Nb4InZnC2 (P-6m2); BEEF-vdW; computed band gap 0.0 eV
B2 RhAl (Pm-3m), ε<sub>biax</sub> = -2% in the (111) plane; HSE06 hybrid DFT; volume 13 Å³ per atom
L12 Ni<sub>3</sub>Ge, under biaxial strain of -4.5% in the (111) plane, other dimensions fixed; rSCAN (remark: doubtful: the average over energy may be far from the value at the Fermi level itself, and can even change the other way); density of states within about 0.2 eV of the Fermi level 0.505 states/eV per atom
Ca<sub>2</sub>MgPAs (Cmc2<sub>1</sub>); DFT (PBEsol); transverse speed of sound in a polycrystal 3.307 km/s; elastic Debye temperature 378.6 K